{"compound": "SrPdCu₄", "space_group": "F-43m, cubic", "method": "DFT (LDA)", "remark": "doubtful: it includes the strain energy of another functional's geometry", "ΔHf [eV/atom]": -0.07}
{"compound": "ScPt₂Zn", "space_group": "I4/mmm, tetragonal", "method": "DFT (r2SCAN)", "ΔHf [eV/atom]": -1.06}